SnGeCSi5 (P1, no. 1)
functional: PBEsol
density of states N(E) averaged over approximately EF ± 0.4 eV: 0.174 states/eV per atom

ordered Ge0.5SiSn0.5C (P3m1, no. 156), V(Ge)[0] center, 24-atom simulation cell
functional: PBEsol
density of states N(E) averaged over approximately EF ± 0.4 eV: 0.193 states/eV per atom

ruthenium iron silicide (Ru2FeSi) (Fm-3m, no. 225), Co(Ru) center, 1 out of 16
functional: PBE
density of states N(E) averaged over approximately EF ± 0.4 eV: 0.655 states/eV per atom
DOS spin polarization near EF: 24.26 %
total spin magnetic moment of the cell: 32.05 μB
maximum local spin moment: 3.002 μB

zirconium silicide (Zr2Si) (I4/mcm, no. 140), Al(Si) center, 1 out of 8
functional: PBE
density of states N(E) averaged over approximately EF ± 0.4 eV: 0.615 states/eV per atom

Mo3Sb7 (Im-3m), Sn substituting for Sb (7-fold site), 3.57% Sn
functional: PBEsol
density of states N(E) averaged over approximately EF ± 0.4 eV: 0.859 states/eV per atom

C11b Hf2Cu
functional: r2SCAN
density of states N(E) averaged over approximately EF ± 0.4 eV: 0.525 states/eV per atom

L12 NbRu3 (Pm-3m, no. 221), V(Ru)[0] center, 32-atom simulation cell
functional: WC
density of states N(E) averaged over approximately EF ± 0.4 eV: 1.119 states/eV per atom

Ti3C2Ge MAX phase
functional: LAK
density of states N(E) averaged over approximately EF ± 0.4 eV: 0.311 states/eV per atom